Calculated properties

RPA+ on r2SCAN's orbitals run on zircon-type HfSiO4, K_i migration, singly positive (remark: this method missed its lab check) finished: diffusion barrier along [0 0 1] = 0.04 eV
DFT-r2SCAN run on orthorhombic NiSi, diffusion of Si-site Ge via Si vacancies finished: migration energy barrier along the [0 1 0] direction = 1.52 eV, highest transition-state energy among solute hops = 0.87 eV, upper bound to the energy barrier for migration in three dimensions = 1.65 eV
RPA+ on r2SCAN's orbitals run on GaN, Zr_i migration, doubly positive (remark: this method missed its lab check) finished: energy barrier for diffusion within the (0 0 1) plane = 1.58 eV
DFT-r2SCAN run on zinc-blende BN, interstitial vanadium diffusion, doubly positive, unpaired electrons: 3 (remark: If the spin changes on the way, to 1 unpaired electrons, the barrier in r2SCAN could be as low as 1.42 eV; If the spin changes on the way, to 1 unpaired electrons, the barrier in HSE06 could be as low as 1.44 eV) finished: migration barrier for 3D percolation = 2.17 eV
DFT-HSE06 run on SiC (P63mc), As migration by the interstitial mechanism, 4H, charge +1, unpaired electrons: 2 (remark: If the spin changes on the way, to 0 unpaired electrons, the barrier in HSE06 could be as low as 3.06 eV) finished: migration energy barrier E_m parallel to the (0 0 1) plane = 3.18 eV
RPA+ on HSE06's orbitals run on GaAs, N_i migration, singly negative (remark: The program warned of gap_may_close) finished: migration energy E_m for 3D transport = 1.66 eV
RPA+ on HSE06's orbitals run on wurtzite BeO, F_i migration, singly positive (remark: At the highest saddle the closed shell isn't the lowest electronic state; this method missed its lab check) finished: migration energy E_m for 3D transport = 2.61 eV
CCSD(T) embedded in RPA+ run on corundum Al2O3, As_i migration, singly negative (remark: this method missed its lab check) finished: migration energy E_m for 3D transport = 1.39 eV
DFT-HSE06 run on bixbyite In2O3, N_i migration, triply positive finished: migration barrier for 3D percolation = 1.04 eV
DFT-r2SCAN run on monoclinic ZrO2, Fe_i migration, triply positive, unpaired electrons: 3 (remark: If the spin changes on the way, to 5 unpaired electrons, the barrier in r2SCAN could be as low as 2.87 eV; If the spin changes on the way, to 5 unpaired electrons, the barrier in HSE06 could be as low as 2.59 eV; this method missed its lab check) finished: diffusion barrier along [1 0 1] = 3.16 eV
DFT-HSE06 run on zinc-blende BAs, Mn_i migration, net charge 0, unpaired electrons: 3 (remark: this method missed its lab check) finished: migration energy E_m for 3D transport = 1.81 eV
RPA+ on r2SCAN's orbitals run on rutile SnO2, Cu_i migration, singly positive (remark: this method missed its lab check) finished: diffusion barrier along [0 0 1] = 0.03 eV